Computed values

With PBE0-D3(BJ)//ωB97X-D3(BJ), we obtain for the gas-phase ion-pair formation e⁻ + Al(NMe2) → Al⁺ + NMe2⁻ + e⁻ (remark: not checked against measurements) a thermochemical threshold energy at 0 K of 9.29 eV.
Calculations on gaseous MgBr2 (name: magnesium dibromide) with binary-encounter-Bethe (BEB) theory on Hartree-Fock orbitals with an ωB97M-V threshold (remark: not checked against measurements) yield a total electron-impact ionization cross section at 100 eV of 9.86 Å², a total electron-impact ionization cross section at 200 eV of 7.21 Å², a total electron-impact ionization cross section at 500 eV of 3.96 Å² and a total electron-impact ionization cross section at 1000 eV of 2.34 Å².